Simulation summary

loss of one H atom from adsorbed CH3CH2OH to the Mo(110) surface, leaving CH3CH2O* and H*, at a bromine precoverage of 5.3 atoms per nm², cell cross-section 1.12 nm^2 by rev-vdW-DF2 (remark: the layer rearranges into a higher form than its reference, and a lower one may exist) => breaking O-H bond distance at the TS 1.21 Å, abs(ν_imag) at the TS, rigid slab 1243 cm^-1, Bader charge on the adsorbate in the transition state (net) -0.34 e, zero-point vibrational energy correction to the forward reaction barrier -0.18 eV
the reaction H2O* → OH* + H* on Mo/Si-terminated tetragonal MoSi2(110) by rev-vdW-DF2 => breaking O-H bond distance at the TS 1.47 Å, abs(ν_imag) at the TS, rigid slab 1098 cm^-1, Bader charge on the adsorbate in the transition state (net) -0.61 e, zero-point vibrational energy correction to the forward reaction barrier -0.18 eV